When Y substituting for Ba in Ba2H3NO6 (P-62m) (1 in 4) is calculated with r2SCAN+rVV10, the total spin moment per cell is 1 μ_B and the largest on-site spin moment is 0.319 μ_B.
When As substituting for Se (site 2 of 2) in Se2S7 (P1) (25% As) is calculated with PBE+D3(BJ), the total spin moment per cell is 0.999 μ_B and the largest on-site spin moment is 0.295 μ_B.
When a neutral Al vacancy in Mg2GaAl3O8 (R-3m) (28-atom cell) is calculated with BLYP, the total spin moment per cell is 3 μ_B and the largest on-site spin moment is 0.539 μ_B.
When Ga_Sn in SnO2 (P3121) (dopant: Ga, 11.1%) is calculated with PBEsol, the total spin moment per cell is 1 μ_B and the largest on-site spin moment is 0.192 μ_B.
When Ti_In in Al3InN4 (Pm-3m) (substituted fraction x = 1/4) is calculated with PBE, the total spin moment per cell is 0.989 μ_B and the largest on-site spin moment is 0.711 μ_B.
When a neutral Sr vacancy (6-fold site) in alpha-Sr3P2O8 (R-3m) (52-atom cell) is calculated with r2SCAN+D3(BJ), the total spin moment per cell is 2 μ_B and the largest on-site spin moment is 0.124 μ_B.
We ran BLYP on a neutral Mg vacancy in MgSiO3 (C2/m) (30-atom cell) (remark: doubtful: the moment doesn't fit the electron count, so bands are partly filled on this k-mesh) and found that its total spin moment per cell is 1.79 μ_B and its largest on-site spin moment is 0.520 μ_B.
When Te_I in Na3Cl2I (P-3m1) (substituted fraction x = 1/4) is calculated with PBE+D3 (remark: doubtful: the moment doesn't fit the electron count, so bands are partly filled on this k-mesh), the total spin moment per cell is 0.778 μ_B and the largest on-site spin moment is 0.637 μ_B.